First-principles data

When Rb2InBiCl6 (space group R3) is calculated with DFT-HSE06, the formation energy is -1.4 eV per atom.

We ran r2SCANh on S substituting for O in delafossite CuAlO2 (space group R-3m) (1 in 14) and found that its computed widest gap near the Fermi level is 3.042 eV and its computed gap between filled and empty levels is 3.042 eV.

When the Co-Cu-Al compound CoCu5Al4 (space group C2/m) is calculated with DFT-r2SCAN, the lattice constant a is 11.87 Å, the lattice constant b is 4.030 Å and the lattice constant c is 6.808 Å.

We ran WC on AgZnCdTlS4 (space group I-4) and found that its hole mass (harmonic mean over directions) is 0.155 m_e.

We ran DFT (LDA) on a (100)-oriented ordered Mg0.5Cd0.5S surface (space group P-4m2) (18.3 Å thick film) and found that its electron affinity is 4.4 eV.

We ran DFT-r2SCAN on a neutral Al-on-Ga antisite in In2GaAlSb4 (space group P-4m2) (32-atom cell, from the pure elements) and found that its formation energy is -0.1 eV.

When a (11-20)-oriented SnSi8C surface (space group R3m) (5.6 Å thick film) is calculated with DFT-r2SCAN (remark: doubtful), the work function is 4.6 eV.

When neutral B on the Se site (site 3 of 4) in K2B2Se7 (space group P-1) (cell size N_atoms = 44) is calculated with HISS, the computed widest gap near the Fermi level is 2.453 eV, the computed gap between filled and empty levels is 2.453 eV, the net spin moment of the cell is 1 μB and the largest spin moment on one atom is 0.273 μB.

When a Sc atom occupying a Hf lattice site (site 2 of 2) in Hf2Pt2S3Se5 (space group P3m1) (1 out of 8) is calculated with vdW-DF-C09 (remark: doubtful: it includes the strain energy of another functional's geometry), the substitution energy is -0.4 eV.

When the La-Ni-Cu-Ga compound LaNiCuGa (space group R3m) is calculated with DFT-PBEsol, the volume is 18 Å³ per atom.

When RbK3ZnP2 (space group R3m) is calculated with DFT-PBEsol (remark: doubtful), the static dielectric constant is 9.

When a neutral Te vacancy in PtGeTe (space group Pca2_1) (pure-element reservoirs, 24-atom supercell) is calculated with DFT-r2SCAN, the formation energy is 2.1 eV.

We ran DFT (LDA) on the (110) surface of MgTiIrAl (space group F-43m) (13.1 Å film) and found that its work function is 4.3 eV.

When a Ti atom occupying a Cd lattice site in cadmium silicon diphosphide chalcopyrite (1 out of 10) is calculated with DFT (LDA) (remark: doubtful: it includes the strain energy of another functional's geometry), the substitution energy is 0.3 eV.

We ran DFT-r2SCAN on an Al atom occupying a Ge lattice site in Sc4Rh7Ge6 (scandium rhodium germanide) (space group Im-3m) (1 out of 12) and found that its density of states within about 0.4 eV of the Fermi level is 0.422 states/eV per atom.

We ran DFT-PBEsol on a neutral Si vacancy (site 8 of 8) in Si2CGe (space group Pm) (pure-element reservoirs, 32-atom supercell) (remark: doubtful: it relaxed to a cell whose proportions differ from the given one's by over 8%) and found that its formation energy is 0.4 eV.

When a Fe atom occupying a Co lattice site in HfCo6Si6 (hafnium cobalt silicide) (space group P6/mmm) (16.7% Fe substitution) is calculated with DFT-PBEsol, the density of states within about 0.4 eV of the Fermi level is 0.711 states/eV per atom, the spin polarisation near the Fermi level is -3.01 %, the net spin moment of the cell is 0.166 μB and the largest spin moment on one atom is 0.124 μB.

We ran DFT-PBEsol on a (100)-oriented Cr2AlB2 MAB phase surface (4.4 Å thick film) and found that its surface energy is 3.7 J/m².

We ran DFT-PBEsol on a (100)-oriented NpOS surface (space group P4/nmm) (5.6 Å thick film) (remark: doubtful) and found that its work function is 4.7 eV.

When the (001) face of HfMoGe (hafnium molybdenum germanide) (space group Pnma) (16.5 Å thick film) is calculated with optB86b-vdW, the work function is 4.5 eV.

We ran r2SCAN+SOC on Al4HfZr2C6 (aluminum hafnium zirconium carbide) (space group R3m) and found that its density of states within about 0.4 eV of the Fermi level is 0.132 states/eV per atom.

We ran r2SCAN+D3(BJ) on the (100) face of Ti-Zn-Al compound Ti5Zn2Al (space group I4/mmm) (7.9 Å thick film) and found that its work function is 3.9 eV.

We ran vdW-DF on a neutral Co interstitial in CoTeBr (space group C2/m) (36-atom cell, from the pure elements) (remark: doubtful: it includes the strain energy of another functional's geometry) and found that its formation energy is 1.6 eV.

We ran DFT-PBEsol on the Pt-Au-Ga compound PtAuGa2 (space group Pmc2_1) and found that its volume is 16 Å³ per atom.